r²SCAN+D3(BJ) run on ZrSn2S6 (space group C2/m) finished: effective mass of electrons = 0.82 m_e
r2SCAN meta-GGA run on LiAgTaNbO6 (space group R3) (remark: doubtful: two programs disagree under PBEsol) finished: effective mass of electrons = 1.76 m_e
DFT (PBEsol) run on BaSr5S2Se4 (space group C2/m, no. 12) (remark: doubtful) finished: effective mass of electrons = 0.39 m_e
PBEsol+D3(BJ) run on cubic perovskite CsHgF3 (space group Pm-3m), -3.6% biaxial strain in the (111) plane, other dimensions held finished: effective mass of electrons = 0.33 m_e
DFT (PBEsol) run on Sr2GeSiN4 (space group I-4, no. 82) finished: effective mass of electrons = 0.32 m_e
AM05+U+SOC run on CaMnS2O8 (space group C2/m) (remark: doubtful) finished: effective mass of electrons = 0.54 m_e
mBEEF run on Sn2PbSiO8 (space group Imm2) finished: effective mass of electrons = 0.20 m_e
HSE06 hybrid DFT run on IrSnTe (space group P21/c, no. 14) finished: effective mass of electrons = 0.88 m_e
BEEF-vdW run on Cu2CdSiSeTe3 (space group Cm, no. 8) (remark: doubtful: the gap is so narrow that the bands may be inverted) finished: effective mass of electrons = 0.05 m_e
HLE16 run on Mg5CdHfO8 (space group Immm, no. 71) finished: effective mass of electrons = 0.42 m_e
r2SCAN meta-GGA run on aluminum niobate (space group F-43m, no. 216) finished: effective mass of electrons = 2.39 m_e
optB86b-vdW+U run on Zn2AlPN4 (space group I-4, no. 82) finished: effective mass of electrons = 0.55 m_e
r2SCAN meta-GGA run on CaInSiH (space group P3m1, no. 156) finished: effective mass of electrons = 0.26 m_e
MS0 run on CaZnOTe (space group P63mc, no. 186) finished: effective mass of electrons = 0.24 m_e
DFT-LDA run on CaZnAsCl (space group R-3m) finished: effective mass of electrons = 0.15 m_e
DFT-LDA run on CsRbTe2 (space group Pmc21, no. 26) (remark: doubtful: it relaxed to a cell whose proportions differ from the given one's by over 8%) finished: effective mass of electrons = 0.49 m_e
DFT-LDA run on B6NP5 (space group Pmm2) finished: effective mass of electrons = 0.42 m_e
r2SCAN meta-GGA run on LaGaTeSe (space group Pmc21, no. 26) finished: effective mass of electrons = 0.48 m_e
TASK run on Sr2ScTaO6 (space group P4/mmm, no. 123) finished: effective mass of electrons = 0.67 m_e
HSE06 hybrid DFT run on InGa4P3As2 (space group I-4m2, no. 119) finished: effective mass of electrons = 0.09 m_e
vdW-DF3-opt1 run on LiGeP (space group P3m1, no. 156) finished: effective mass of electrons = 0.37 m_e
DFT (PBEsol) run on TiSn3S8 (space group R-3m, no. 166) finished: effective mass of electrons = 0.58 m_e
HSE06 hybrid DFT run on Bi4S3O4 (space group Amm2, no. 38) (remark: doubtful) finished: effective mass of electrons = 0.46 m_e
DFT-LDA run on In2AlP2As (space group P3m1, no. 156) finished: effective mass of electrons = 0.06 m_e